{"formula": "CrMnTe2", "sg": "Pmma", "case": "initial space group: Pmma", "xc": "DFT (r2SCAN)", "remark": "doubtful: it relaxed to a cell whose proportions differ from the given one's by over 8%", "density of states within about 0.2 eV of the Fermi level [states/eV per atom]": 0.419, "spin polarisation near the Fermi level [%]": 54.34, "largest spin moment on one atom [μB]": 4.398}
{"formula": "Ca3Hf3Al2C2", "sg": "P-4m2", "case": "uniaxial [110] strain of +1%", "xc": "MACE-MPA-0 (machine-learned potential)", "energy relative to the unstrained cell [meV/atom]": 0.964, "uniaxial stress, positive in tension [GPa]": 1.511}
{"formula": "FeMnO3", "sg": "R-3", "xc": "PET-OMat-S (machine-learned potential)", "remark": "without LO-TO splitting", "highest zone-center phonon frequency [cm-1]": 568}
{"formula": "AuBiAsI", "sg": "R3m", "xc": "SevenNet-0+D3(BJ) (machine-learned potential)", "volume [Å³/atom]": 33.4}
{"formula": "Mg2GeSiO6", "sg": "R3", "case": "-1.2% biaxial strain in the (0001) plane", "xc": "DFT (PBEsol)", "mean electron effective mass [m_e]": 0.41}
{"formula": "In2BrI", "sg": "Cm", "case": "+2% biaxial strain in the (001) plane", "xc": "DFT (LDA)", "remark": "doubtful: the k-points may have missed a band edge, or a crossing of bands", "hole mass (harmonic mean over directions) [m_e]": 0.210}
{"formula": "Li2NbBiO6", "sg": "R3", "xc": "MACE-MPA-0 (machine-learned potential)", "lowest optical phonon at the zone centre (negative if imaginary) [cm⁻¹]": 101.4}
{"formula": "HfTiZr2O8", "sg": "I-42m", "xc": "DFT (PBE)", "mean electron effective mass [m_e]": 3.04}
{"formula": "W2GeSi3", "sg": "C2/m", "case": "uniaxial [100] strain of +1.5%", "xc": "DFT (PBEsol)", "longest distance from W to its first shell of neighbours [Å]": 2.692, "mean transverse strain [%]": -0.245}
{"formula": "Cu4Ag2GaSn", "sg": "Amm2", "case": "biaxially strained by -1% in the (010) plane", "xc": "DFT (PBEsol)", "volume [Å³/atom]": 14.5}
{"formula": "AsCl3", "case": "atomically thin sheet", "xc": "GLLB-SC", "computed band gap [eV]": 4.67}
{"formula": "YSc2InN4", "sg": "I-4m2", "xc": "SevenNet-l3i5 (machine-learned potential)", "formation energy [eV/atom]": -1.29}
{"formula": "Sn3SiC4", "sg": "P-43m", "case": "biaxially strained by -0.5% in the (001) plane", "xc": "RPBE", "volume [Å³/atom]": 15.1}
{"formula": "AgCo7O8", "sg": "R-3m", "case": "uniaxial [0001] strain of +1.5%", "xc": "CHGNet 0.3.0 (machine-learned potential)", "remark": "doubtful: it relaxed to a cell whose proportions differ from the given one's by over 8%", "volume [Å³/atom]": 10.1}
{"formula": "In2AlN3", "sg": "P63mc", "xc": "SevenNet-0 (machine-learned potential)", "elastic constant C44 [GPa]": 49.53}
{"formula": "zinc-blende GaN", "sg": "F-43m", "xc": "hybrid DFT (HSE06)", "computed smallest direct gap [eV]": 3.052, "measured": "band gap 3.3 eV (zincblende, 0 K)"}